Q: What does r2SCAN+U give for V2O3F4 in Ima2?
A: The net magnetic moment μ is 0.00 μB per atom.